Simulation summary

HSE06 on r2SCAN geometries gives the recoil ejection of OH from the surface of fluorinated monoclinic HfO2(001), with 7.6 bridging F per nm², then modified (added HF: 0.9 per nm²) (whole OH group kicked along the outward surface normal, 2 O–Hf bonds to the surface, group's O atom 0.96 Å below the topmost atom, 1.06 nm² cell, 0 K) (remark: not checked against measurements) a ΔE for removal of neutral OH to infinity (all atoms frozen) of 6.28 eV.
HSE06 on r2SCAN geometries predicts that the recoil ejection of O from the surface of reconstructed β-Ga$_2$O$_3$(010) without any termination (O bonded to 3 Ga atoms of the slab and 1.53 Å lower than the highest atom, initial velocity along the outward normal, 1.37 nm² supercell, T = 0 K) (remark: not checked against measurements) has an energy cost of removing a neutral oxygen atom with all atomic positions fixed of 6.96 eV.
r²SCAN gives the recoil ejection of SiH from the surface of clean Si(100)-p(2×2) buckled-dimer surface after addition of 6.8 H atoms per nm² (SiH group with 3 Si–Si bonds to the solid and its Si at 1.40 Å below the outermost atom, launched as a whole along the outward normal, 1.18 nm² surface cell, T = 0 K) (remark: this method missed its lab check on differences between elements' cohesive energies) a ΔE for removal of neutral SiH to infinity (all atoms frozen) of 7.10 eV.
r2SCAN+rVV10 on r2SCAN geometries gives the recoil ejection of GeF from the surface of initially clean asymmetric-dimer Ge(100)-p(2×2) with HF added to a coverage of 3.1 × 10¹⁴ cm⁻² (GeF group with 3 Ge–Ge bonds to the solid and its Ge at 1.66 Å below the outermost atom, launched as a whole along the outward normal, 1.28 nm² surface cell, T = 0 K) (remark: the same calculation in r2SCAN missed its lab check on differences between elements' cohesive energies) a ΔE for removal of neutral GeF to infinity (all atoms frozen) of 5.23 eV.